{"formula": "HfZrO4", "sg": "Pc, no. 7", "case": "(V_O + Al_Zr) complex, ordered phase of the alloy, minimum-energy defect configuration at each q", "xc": "r²SCAN", "remark": "its two charges lie on unlike sites or axes; not checked against measurements", "(1+/0) CTL above the VBM [eV]": 3.16, "pressure dependence of the (+1/0) level above EV, d(ET − EV)/dP [meV/GPa]": -43, "pressure coefficient of the (+1/0) transition level relative to the conduction band, as depth below the CBM [meV/GPa]": 56}